Computed values

- BaScP (P4/nmm), Sc_Ba^0 center, simulation box of 24 atoms: r2SCAN meta-GGA density of states within about 0.4 eV of the Fermi energy 0.878 states/eV per atom
- KH2CoPO5 (Pmn21), P_Co^0 center, simulation box of 40 atoms: HSE06 hybrid DFT computed energy gap between occupied and unoccupied states 1.006 eV, total spin magnetic moment of the cell 8 μB, largest local spin magnetic moment μ_spin 2.685 μB
- Zr2Ru3In (P4/mmm), Ni_Ru center (next to 6 Ru and 8 Zr), substitution level 1/12: DFT (PBEsol) density of states within about 0.4 eV of the Fermi energy 0.424 states/eV per atom
- In2TeS4 (I4/m), V_Te^0 center, simulation box of 28 atoms: DFT (PBEsol) (remark: doubtful: the moment doesn't fit the electron count, so bands are partly filled on this k-mesh) computed widest band gap in the vicinity of the Fermi level 1.516 eV, computed energy gap between occupied and unoccupied states 0.000 eV
- D024 ZrPd3 (P63/mmc): DFT (PBEsol) computed energy band gap 0.00 eV
- GeP, P_Ge^0 center in a sheet, simulation box of 48 atoms: HSE06 hybrid DFT work function Φ 4.10 eV
- HgGa4P4Se (R3m), (11-20) surface, 3.9 Å film: DFT (PBEsol) EA 4.00 eV
- Fr9BiSb2 (Immm): DFT (PBEsol) heat of formation -0.29 eV per atom
- CoPt2Ni3 (Cm): r2SCAN meta-GGA minimum atomic pair distance r_min 2.529 Å
- Cd6S5Se (P2/m), P_Se center, substitution level 1/4: r2SCAN meta-GGA ΔE_sub 2.23 eV
- Li2PtO3 (C2/m), Mg_Li center (site 1 of 3), substitution level 1/12: PET-MAD-S 1.6 (machine-learned potential) ΔE_sub -1.36 eV
- In3Al2N4As (R3m), (11-20) surface, 5.3 Å film: DFT (PBEsol) surface energy γ 1.13 J/m²
- Mg8LaZn4 (I4/mmm), V_Mg^0 center (12-fold site), simulation box of 52 atoms: HSE06 hybrid DFT density of states within about 0.4 eV of the Fermi energy 0.339 states/eV per atom
- Ga3AlBAs5 (Imm2), (100) surface plane, 7.7 Å thin film: r2SCAN meta-GGA EA 4.43 eV
- Pt2Cu5 (C2/c), (001) surface plane, 17.0 Å thin film: HSE03 density of states within about 0.2 eV of the Fermi energy 0.274 states/eV per atom
- FeCoPt (Imm2), (100) surface plane, 5.3 Å thin film: DFT (PBEsol) surface energy γ 2.42 J/m²
- stannite Cu2HgSnTe4, vanadium at the copper position, substitution level 1/8: r2SCAN+D3(BJ)-ATM (remark: doubtful) ΔE_sub 0.53 eV
- Fe3Al (P4/mmm), Ru_Fe center (next to 2 Al and 12 Fe), substitution level 1/24: SevenNet-0 (machine-learned potential) (remark: doubtful: it relaxed to a cell whose proportions differ from the given one's by over 8%) ΔE_sub -0.76 eV
- HfTa4VC4 (R-3m), v_V^0 center, 40-atom supercell, referenced to the pure elements: PET-OMat-S (machine-learned potential) defect formation enthalpy ΔHf 4.68 eV
- BaRhZn2 (R3m), (11-20) surface plane, 6.5 Å thin film: SG4 density of states within about 0.2 eV of the Fermi energy 0.461 states/eV per atom
- Mg7Sb (P-6m2), Cd_Mg center (site 2 of 3), substitution level 1/42: PET-MAD-S 1.6 (machine-learned potential) ΔE_sub -0.08 eV
- SrYPt2P2 (P-3m1): r2SCAN+SOC density of states within about 0.4 eV of the Fermi energy 0.296 states/eV per atom
- Fe4Pd4Ni (I4/mmm), (001) surface, 5.4 Å film: r2SCAN meta-GGA average nearest-neighbor distance 2.536 Å, vertical distance between the film's topmost and bottommost nuclei 3.736 Å, minimum atomic pair distance r_min 2.456 Å
- Mg3La4Ge (P4/mmm), (110) surface, 11.1 Å film: HSE06 hybrid DFT computed energy band gap 0.00 eV
- Fe3Pt2 (I4/mmm), (101) surface plane, 7.9 Å thin film: TM magnetization M 1.98 μB/atom
- Mg2Zn8Se2TeS7 (Pm): HSE06 hybrid DFT hole eff. mass (directional harmonic avg.) 0.400 m₀
- CoNb3S6 (P6322), Zr_Nb center (site 1 of 2), substitution level 1/12: DFT (PBEsol) density of states within about 0.4 eV of the Fermi energy 0.484 states/eV per atom
- MgCd2HgSe4 (Pmm2), V_Hg^0 center, 32-atom supercell, referenced to the pure elements: PET-OMAD-S (machine-learned potential) defect formation enthalpy ΔHf 2.39 eV
- Hf3P (I-4), (100) surface plane, 10.6 Å thin film: DFT (PBEsol) surface energy γ 2.19 J/m²
- BaAu2GaGe (P4/nmm), (100) surface plane, 9.2 Å thin film: HSE06 hybrid DFT work function Φ 3.65 eV
- HfZr2Ti2N5 (Immm), (010) surface, 8.9 Å film: DFT (PBEsol) density of states within about 0.2 eV of the Fermi energy 0.480 states/eV per atom
- BeCu2Br4 (I-42m), (100) surface plane, 8.4 Å thin film: r2SCAN+SOC (remark: doubtful: it includes the strain energy of another functional's geometry) surface energy γ 0.14 J/m²